Computed values

A neutral molybdenum vacancy (V_Mo) (site 2 of 2) in trigonal ordered TaMoS0.5Se3.5 [P3m1] (36-atom cell) was studied in r2SCAN+D3(BJ), where its average nearest-neighbor outward relaxation at the defect site equals 0.057 Å and its maximum atomic displacement in the host lattice equals 0.094 Å.